DFT results

PBE0-D3(BJ)/SMD//B3LYP-D4 with no outer waters predicts that the aqueous conversion of [In(C5HF6O2)(H2O)4]²⁺ (octahedral, singlet, ligand bound by 2 carbonyl O) to [In(C5HF6O2)(H2O)5]²⁺ (pentagonal bipyramidal, singlet, ligand bound by 2 carbonyl O) (balanced by liquid water; ligand, in any protonation state: hexafluoroacetylacetonate) (remark: not checked against measurements) has a Gibbs energy change under standard-state conditions at 25 °C of 18.2 kJ/mol.
rev-vdW-DF2 predicts that ligand dissociation (Al(N(CH3)2)3I* → Al(N(CH3)2)2I* + N(CH3)2*) on the Al termination of Al3Ta(110) (remark: this method missed its lab check; the barrier may be too low, as DFT didn't follow the whole path) has an activation energy from the adsorbed reactant of 0.26 eV.
harmonic transition-state theory on RPBE//rev-vdW-DF2 predicts that the reaction Rh(cod)(Cp)* → Rh(cyclo[CH2CH2CHCHCH2CHCHCH])(Cp)* + H* on Rh(111) precovered with 5.1 O per nm² (1.57 nm² cell, cod: 1,5-cyclooctadiene) (remark: may be too fast, as any rise to the separated fragments isn't counted; the reactant is unbound in this method, so this means little) has a log10 of the forward rate coefficient in s⁻¹ at 200 °C of 10.0, a log10 of the forward rate coefficient in s⁻¹ at 300 °C of 10.6 and a log10 of the forward rate coefficient in s⁻¹ at 400 °C of 11.1.
HISS predicts that substitutional F at the O site in amorphous Ga2O3 (remark: a learned potential made the glass; not checked against measurements) has an O vacancy filling energy standard deviation across sites (½F2 as the source, initial charge 0, final charge +1, Fermi energy at the CBM) of 0.26 eV and an O vacancy filling energy standard deviation across sites (½F2 as the source, initial charge +2, final charge +1, Fermi energy at the CBM) of 0.61 eV.
transition-state theory on r2SCAN+rVV10 gives a single Cu adatom at a B-type step on Cu(111) with Si in every other edge site (remark: this method missed its lab check on barriers; the added element's arrangement is assumed) a k_edge per path for hopping along the step foot (T = 25 °C) of 2900 s⁻¹, a k_edge per path for hopping along the step foot (T = 100 °C) of 180000 s⁻¹, a k_edge per path for hopping along the step foot (T = 250 °C) of 2e+07 s⁻¹ and a k_edge per path for hopping along the step foot (T = 400 °C) of 2.8e+08 s⁻¹.
optB88-vdW//rev-vdW-DF2 gives the reaction N2H4* → 2 NH2* on Ni(111) (remark: not checked against measurements) a ΔEr (each adsorbed species calculated separately) of -1.46 eV.
transition-state theory on ωB97M-V//r2SCAN+rVV10 predicts that the reaction CH3* → CH2* + H* (decomposition of an adsorbed fragment; the group's H moves to a surface Si atom that is two bonds from its site) at two neighbouring atoms of a step's edge (Si-CH3 and bare Si) on 4H-polytype SiC, (000-1) surface with bilayer steps, remaining dangling bonds terminated by H (2.62 nm² supercell) (remark: r2SCAN+rVV10 missed its lab check on barriers) has a lg(k/s⁻¹) at 1100 °C of 7.9, a lg(k/s⁻¹) at 1350 °C of 8.7 and a lg(k/s⁻¹) at 1600 °C of 9.3.
scalar-relativistic r2SCAN gives an isolated neutral N–La atom pair (spin-polarized (unrestricted), lowest state found) (remark: spin-contaminated, so the true ground state's may differ) a twice the total spin projection (2S_z) at 0.45 Å of 0.00.